Calculated properties

Within HSE06 ΔSCF on r2SCAN geometries, a Ga atom (neighbours O at 1.82, 1.86, 1.89, 2.02 and 2.14 Å; nearest metal Zn at 3.01 Å) in amorphous In-Ga-Zn oxide (In:Ga:Zn = 1:2:1) (defect-free, quenched sample 3) (remark: not checked against measurements; a learned potential made the glass) is found to have a Ga 2p binding energy relative to the average for gallium in the defect-free film of 0.34 eV.

A Ga atom (neighbours O at 1.82, 1.85, 1.85 and 1.88 Å; nearest metal Zn at 2.85 Å) in amorphous InGaZnO4 (cooled at 3 K/ps) (defect-free, quenched sample 5) was studied in LAK ΔSCF on r2SCAN geometries (remark: not checked against measurements; a learned potential made the glass), where its Ga 2p binding energy relative to the average for gallium in the defect-free film equals -0.02 eV.

Within r2SCAN ΔSCF, a Ga atom (with a share of the trapped electrons; neighbours O at 1.83, 1.88 and 2.03 Å; nearest metal In at 2.70 Å; 2.69 Å from the defect) at an O vacancy holding one H (charge -1; as H on metal; the missing O was bonded to 1 In and 2 Ga; nearest metals Ga at 1.8 Å, In at 2.0 Å, Ga at 2.7 Å, Ga at 3.0 Å and Ga at 3.5 Å) in amorphous In-Ga-O with In:Ga = 3:1 (remark: not checked against measurements; a learned potential made the glass; it may ionize in a larger cell; metals trap two of the electrons, and in HSE06 such forms are almost never as stable as charge +1; without the cell's charged background, about 0.2 eV higher per unit of positive charge) is found to have a Ga 2p binding energy relative to the average for gallium in the defect-free film of -0.61 eV.

A Ga atom (bonded to 5 O at 1.85 to 2.01 Å; 1.9 Å from the defect's centre; 0.8 Å into the amorphous In3GaZn2O8 from the interface) at an O vacancy (charge +2; 0.1 Å into the amorphous In3GaZn2O8 from the interface) in a stack of amorphous Al₂O₃ film on amorphous In₃GaZn₂O₈ was studied in PBEsol ΔSCF on HSE06 geometries (remark: atoms' shifts narrowly missed their lab check; one small model of the interface; includes a wider rearrangement of the stack; atoms move off their sites), where its Ga 2p BE shift (reference: mean peak position inside the amorphous In₃GaZn₂O₈, defect absent) equals -0.01 eV, its initial-state contribution to the Ga 2p core-level shift relative to the mean line position inside defect-free amorphous In₃GaZn₂O₈ equals -0.19 eV and its Ga 2p CLS, screening part (ref. mean line inside defect-free a-In₃GaZn₂O₈) equals 0.18 eV.

Within PBEsol ΔSCF on HSE06 geometries, a Ga atom (bonded to 3 N at 1.88 Å; 2.0 Å from the defect's centre; 3.5 Å into the GaN from the interface at the N face (000-1) of GaN) at interstitial H (charge +1; 5.4 Å into the GaN from the interface at the N face (000-1) of GaN) in a stack of coherently strained Al₀.₂₅Ga₀.₇₅N on GaN(0001) (remark: atoms' shifts narrowly missed their lab check; one small model of the interface; the alloy is an ordered stand-in) is found to have a Ga 2p core-level shift relative to the same atom in the defect-free structure of 1.05 eV, a Ga 2p chemical shift due to initial-state effects, relative to the same atom in the defect-free system of 1.18 eV and a final-state (screening) contribution to the Ga 2p binding energy shift relative to the same atom in the defect-free structure of -0.13 eV.

A Ga atom (bonded to 3 N at 1.87 to 1.89 Å; 2.3 Å from the defect's centre; 1.0 Å into the GaN from the interface at the Ga face (0001) of GaN) at an O vacancy (charge +2; 1.2 Å into the amorphous SiO2 from the interface at the Ga face (0001) of GaN) in a stack of SiO2 on the polar faces of GaN was studied in HSE06 ΔSCF (remark: atoms' shifts narrowly missed their lab check; one small model of the interface; atoms move off their sites), where its Ga 2p core-level shift relative to the same atom in the defect-free structure equals 1.73 eV.

A Ga atom (neighbours O at 1.89, 1.93, 1.94, 1.97 and 2.22 Å; nearest metal In at 2.99 Å; 2.28 Å from the defect) at interstitial H (charge +1; as a hydroxyl; nearest metals Ga at 2.3 Å, In at 2.5 Å, In at 2.5 Å, Ga at 2.7 Å and Ga at 2.9 Å) in amorphous In-Ga-O with In:Ga = 1:2 was studied in HSE06 ΔSCF on r2SCAN geometries (remark: not checked against measurements; a learned potential made the glass; without the cell's charged background, about 0.2 eV higher per unit of positive charge), where its Ga 2p binding energy relative to the average for gallium in the defect-free film equals 0.36 eV.

The nearest metal to an H on metal at an O vacancy holding two H (charge 0) in amorphous In-Ga-Zn oxide (In:Ga:Zn = 1:3:2) was studied in LAK ΔSCF on r2SCAN geometries (remark: not checked against measurements; a learned potential made the glass; some sites aren't minima in HSE06; some sites include a lasting rearrangement of the glass), where its Ga 2p binding energy minus its mean value in the defect-free film (averaged over 8 Ga sites) equals 0.08 eV, its min. ΔBE(Ga 2p) (8 Ga sites, vs. mean Ga BE of the defect-free film) equals -0.36 eV, its Ga 2p core-level binding energy shift relative to the Ga average in the defect-free film (maximum over 8 sites where the atom is Ga) equals 0.57 eV and its Ga 2p binding energy shift scatter (1σ, 8 sites where the selected atom is Ga) equals 0.34 eV.